Simulation summary

CCSD(T)//ωB97X-D3(BJ) gives the gas-phase dissociation Si(nPr)(OMe)2 → Si(OMe)2 + nPr (remark: not checked against measurements) a bond dissociation energy at 0 K of 1.54 eV.